First-principles data

Compound, Symmetry, System, measured, Functional, Bulk modulus [GPa]
Ba1 Ge2 Hf1 In1, #65, -, -, PET-OMAD-S (machine-learned potential), 57
Hf1 Nb1 O8 Ti2, #12, -, -, MACE-MPA-0 (machine-learned potential), 185
YZn2, Fd-3m, on the lattice of HfZn2, -, MACE-MPA-0 (machine-learned potential), 161
VSiC2, Pm, -, -, PET-OMat-S (machine-learned potential), 192
Ni3B, R-3c, -, -, SevenNet-0 (machine-learned potential), 184
Mg4 O8 Si1 Sn1, #12, -, -, SevenNet-0 (machine-learned potential), 143
B32 LiGa, -, -, -, DFT (r2SCAN), 50
Li2TaNbO6, R-3, -, -, DFT (PBEsol), 149
Se, P3121, -, bulk modulus 8.3 GPa (298 K), PBE+D4, 30
Au1 Ga1 Se2, #160, -, -, DFT (PBE), 48
Al1 As3 B1 Ga1, #156, -, -, DFT (PBE), 75
Sn3N4, P31c, -, "Sn3N4 (γ, spinel, Fd-3m): bulk modulus 149 GPa (equation of state)", DFT (PBEsol), 119
Ag1 Al1 Co1 Pt1, #99, -, -, SevenNet-l3i5 (machine-learned potential), 197
Ni2Si, Fm-3m, on the lattice of Pd2Si, "unstrained Ni2Si (orthorhombic Pbnm, Pnma): bulk modulus 147 GPa (x-ray diffraction)", DFT (r2SCAN), 50
Ag1 Co2 Ni1, #99, -, -, PET-OMat-S (machine-learned potential), 148
GaSb (gallium antimonide), -, -, bulk modulus 56.3 GPa (zincblende), DFT (PBEsol), 51